Computed values

rVV10 run on Pb2FeTaO6 in #25 (remark: not the ground state) finished: total magnetic moment per atom = 0.40 μB/atom
HSE06@PBE run on CuPt-ordered InGaP2 in R3m finished: calculated energy gap = 1.19 eV [expt.: band gap = 1.8 eV (CuPt-ordered, 298 K, approximate, spontaneously ordered sample)]
DFT-PBE run on Ga2NAs in #156, +1.5% shear deformation between [11-20] and [1-100] (remark: doubtful) finished: strain-induced change in total energy = 0.075 meV per atom
DFT-PBEsol run on Ba2LaRuO6 in #148, at p = 1.5 GPa finished: total magnetic moment per atom = 0.30 μB/atom
PET-OMat-S (machine-learned potential) run on Hf4CAs4 in #139 (remark: without LO-TO splitting) finished: highest-frequency Γ mode without LO–TO splitting = 348 cm-1
SCAN run on ZrMo2O8 in C2/c, -3% biaxial strain in the (010) plane finished: calculated lowest direct bandgap = 3.316 eV
DFT (LDA) run on Ag2Cu2PF in #99, at p = 15 GPa finished: calculated energy gap = 0.00 eV
DFT-PBEsol run on LaYAl2S6 in #155, (0001) in-plane biaxial strain of -2.4% finished: cell volume per atom = 19.0 A^3/atom